With GGA-PBEsol, we obtain for intermetallic CoCu3(001) surface [No. 63] (3.5 Å film) a magnetic moment per atom of 0.4 μ_B/atom. With GGA-PBE, we obtain for the (111) surface of L12 Pt3Mn [Pm-3m] (4.5 Å film) a magnetic moment per atom of 1.2 μ_B/atom. With GGA-PBEsol, we obtain for intermetallic FeW [No. 221] a magnetic moment per atom of 0.9 μ_B/atom. With GGA-PBE, we obtain for the (110) surface of FePt2Hg [P4/mmm] (6.1 Å film) a magnetic moment per atom of 1.0 μ_B/atom.